Simulation summary

* fluorinated monoclinic HfO2(-111), with 18.3 F per nm², after adding 3.1 HF per nm², one impact of a neutral 25 eV Ar atom, incident along the normal, on a line that passes 1.60 Å from F 2.5 Å below the top and 0.76 Å from F 3.6 Å below the top, slab at 0 K, depths below the host's highest atom, negative above it: r2SCAN molecular dynamics (remark: one trajectory, not a mean) depth of the projectile (at 36.8 fs) 1.38 Å, depth of the projectile (at 43 fs) 1.99 Å, depth of the projectile (at 48.4 fs) 2.41 Å, depth of the projectile (at 88.4 fs) 3.45 Å, depth of the projectile (at 185.9 fs) 2.34 Å, depth of the projectile (at 286.4 fs) -0.60 Å
* H-saturated Si(111) (one H per top Si) after 7.8 nm⁻² of exchange, Cl replacing H, one impact of a neutral 50 eV Ar atom, incident along the normal, on a line that passes 1.72 Å from Cl 2.1 Å above the top and 1.72 Å from Si at the top, slab at 0 K, depths below the host's highest atom, negative above it: r2SCAN molecular dynamics (remark: the slab is thin for this impact; one trajectory, not a mean) depth of the projectile (at 0.8 fs) -5.33 Å, depth of the projectile (at 5 fs) -4.68 Å, depth of the projectile (at 9.2 fs) -4.03 Å, depth of the projectile (at 13.5 fs) -3.39 Å, depth of the projectile (at 17.9 fs) -2.74 Å, depth of the projectile (at 22.5 fs) -2.10 Å